Calculated properties

* C15 YFe2 (#227), -4.5% biaxial strain in the (111) plane: RPBE DOS within ~0.2 eV of E_F 0.964 states/eV per atom, spin polarisation near the Fermi level -5.52 %, maximum local spin moment 1.870 μB [expt.: unstrained YFe2 (MgCu2 type, Fd-3m): ordered moment 1.77 μB (for Fe)]
* BaGaSnH (#156), on the lattice of SrGaSnH: HSE computed smallest direct gap 1.145 eV